{"compound": "a-InZnO (In:Zn = 2:1)", "system": "O atom (bonded to 4 In; 2.74 Å from the defect) at an O vacancy (charge +2; the missing O was bonded to 3 In; nearest metals In at 2.0 Å, In at 2.5 Å, In at 3.4 Å, In at 3.5 Å and In at 3.7 Å)", "method": "r²SCAN", "remark": "such values missed their lab check; a learned potential made the glass", "C_Q(¹⁷O) [MHz]": 1.64, "quadrupolar asymmetry parameter η_Q": 0.67}
{"compound": "reaction RhCp(CO)* → Rh(Cp)* + CO* on Rh(111)", "method": "harmonic transition-state theory on optB88-vdW//rev-vdW-DF2", "remark": "the same calculation in rev-vdW-DF2 missed its lab check on barriers; an adsorbate's ring lies on the surface, and has nearly left its metal", "log10 of the rate constant of the forward reaction in s⁻¹ at 200 °C": 11.4, "log10 of the rate constant of the forward reaction in s⁻¹ at 300 °C": 11.8, "log10 of the rate constant of the forward reaction in s⁻¹ at 400 °C": 12.1}
{"compound": "diamond cubic Si", "space_group": "Fd-3m, cubic", "system": "antimony–selenium defect pair (Sb_{Si}–Se_{Si}), energetically preferred configuration in each charge state", "method": "HSE06", "charge-state transition level (1+/0) referenced to the VBM [eV]": 1.02, "pressure coefficient of ε(+1/0) − E_V [meV/GPa]": -6, "pressure coefficient of E_C − ε(+1/0) [meV/GPa]": -11}
{"compound": "bond-breaking step HCOOH* → HCO* + OH* on Ru(0001) with a pre-adsorbed (Cp) layer of 1.3 nm⁻²", "system": "surface cell area 1.59 nm²", "method": "RPBE//rev-vdW-DF2", "E_a from the adsorbed reactant [eV]": 0.51}